Compound & Method & Remark & Result \\
\hline
interstitial H in amorphous In-Ga-Zn oxide (In:Ga:Zn = 2:2:1) & r2SCAN + transition-state theory & a learned potential made the glass; the activation energy is too high, to judge by measurements & std. dev. over samples of the defect's diffusion activation energy, q = +1, 100–400 °C 0.11 eV \\
H interstitial in amorphous Ga-Zn-O (Ga:Zn = 1:2) & HSE06 + transition-state theory with r2SCAN prefactors & a learned potential made the glass; the activation energy is too high, to judge by measurements & std. dev. over samples of the defect's diffusion activation energy, q = +1, 100–400 °C 0.16 eV \\
oxygen vacancy in amorphous indium–gallium–zinc oxide (In:Ga:Zn atomic ratio 1:1:2) & HSE06 (relaxed in HSE06) + transition-state theory with r2SCAN prefactors & a learned potential made the glass; not checked against measurements & std. dev. over samples of the defect's diffusion activation energy, q = +2, 100–400 °C 0.19 eV \\
a-SnO$_2$ with interstitial H & HISS + transition-state theory with r2SCAN prefactors & a learned potential made the glass; the activation energy is too high, to judge by measurements on In-Ga-Zn oxides & std. dev. over samples of the defect's diffusion activation energy, q = +1, 100–400 °C 0.25 eV \\
H_i in a-InGaZnO$_4$ (quench rate 3 K/ps) & HSE06 + transition-state theory with r2SCAN prefactors & a learned potential made the glass; the activation energy is too high, to judge by measurements & std. dev. over samples of the defect's diffusion activation energy, q = +1, 100–400 °C 0.14 eV \\
H interstitial in amorphous Ga-Zn-O (Ga:Zn = 1:5) & HISS + transition-state theory with r2SCAN prefactors & a learned potential made the glass; the activation energy is too high, to judge by measurements & std. dev. over samples of the defect's diffusion activation energy, q = +1, 100–400 °C 0.22 eV \\